At the RPBE level, Mn diffusion along the coincidence interface of Cu(111) with Ti-terminated TiN(111) (matched at 4:3 surface cells, rotated by 30°, TiN strained by -2.4% and -2.4%) (remark: the same calculation in r2SCAN missed its lab check; an idealized interface; may depend on the cell's width) shows a Mn interstitial(cy) energy relative to the Mn ground-state configuration there of 0.67 eV.